First-principles data

| Compound | Symmetry | System | Functional | Remark | Result |
|---|---|---|---|---|---|
| Au2GeSb | Pmmn | - | rev-vdW-DF2 | doubtful: it includes the strain energy of another functional's geometry | E_form 0.05 eV per atom |
| C1 I2 Y2 | P-3m1 | isolated sheet, thickness of 2 layers | HSE06+D3 | - | average electron effective mass 0.35 mₑ |
| SrRhSn | P4/nmm | (100) surface, 6.7 Å film | r²SCAN+SOC | - | electronic density of states near the Fermi level (within about 0.2 eV) 0.555 states/eV per atom |
| tetragonal BeZn3S4 | I-42m, #121 | B-on-Zn substitution (site 1 of 2), substituted fraction x = 1/15 | DFT-r2SCAN | - | a 5.198 Å; unit cell dimension c 10.53 Å; average distance from the impurity site to the 4 nearest atoms 2.021 Å; ΔV_atom/V_atom -2.039 % |
| In1 S2 Se2 Ta2 | Imm2 | (100) surface plane, d_slab = 8.5 Å | r²SCAN+SOC | - | WF 4.14 eV |
| KNbO3 (potassium metaniobate) | Pm | Hf_K center, sublattice concentration 1/6 | DFT-PBEsol | - | theoretical largest Eg near the Fermi energy 2.277 eV; theoretical E_LUMO − E_HOMO 0.000 eV |
| Cu4 Ni4 Pt1 | I4/mmm | (110) surface plane, d_slab = 10.7 Å | DFT-HSE06 | - | theoretical energy band gap 0.00 eV |
| BaSrSn2O4 | Pmm2 | - | PBEsol+D3(BJ) | doubtful: it includes the strain energy of another functional's geometry | SrSnO2–BaSnO2 mixing energy (Pmmn endmembers as reference) 15.77 meV atom⁻¹ |